Cu₃Mg (space group R3̄m) by DFT-PBEsol → N(E) within ~0.2 eV of EF 0.297 states/eV per atom, average vF 9.895 10⁵ m/s
ordered AlP₀.₂As₀.₈(112̄0) (space group R3m), 6.0 Å thin film by HSE03 → calculated minimum direct band gap 0.796 eV
Mo₂W₅Ta (space group Pm), neutral W vacancy defect (VW) (next to 1 Mo, 1 Ta and 6 W), 32-atom cell, chemical potentials of the pure elements by DFT-r2SCAN → ΔEf 4.11 eV
lithium metasilicate (space group Cmc2₁) by DFT-PBEsol → calculated band-gap energy 5.20 eV
ordered Ga₀.₂Al₀.₈P (space group Imm2) by DFT-PBEsol (remark: without LO-TO splitting) → maximum zone-center phonon frequency (no LO-TO splitting) 447 cm-1
Ga2TeS (space group R3m), sheet, 4 layers by r²SCAN+D3(BJ) (remark: doubtful) → valence band maximum below the vacuum level 5.70 eV
ordered Hf₀.₅Zr₀.₅Mo₂ (space group F4̄3m), W replacing Mo (WMo), 25% W doping by DFT-PBE → N(E) within ~0.4 eV of EF 0.561 states/eV per atom
ordered GaSe₀.₅S₀.₅ (space group R3m), 2D slab, 2L by GLLB-SC → calculated minimum direct band gap 2.825 eV
altaite (lead telluride), neutral Te vacancy defect (VTe), Pb-rich environment, 32 atoms per supercell by DFT-PBEsol → ΔEf 1.29 eV
magnesium (space group Cmcm) by DFT-PBEsol → N(E) within ~0.4 eV of EF 0.409 states/eV per atom, Drude plasma energy ħω_p averaged over directions 7.688 eV, ρ × λ (directional average) 9.624 10⁻¹⁶ Ω m²
Ti₂CN (space group R3̄m) by DFT (LDA) → unit-cell parameter a 2.980 Å, cell parameter along the c axis 14.63 Å
ordered InTe₀.₅Se₀.₅ (space group R3m), 2D slab, 2L by r²SCAN+D3(BJ) (remark: doubtful) → valence band maximum below the vacuum level 5.84 eV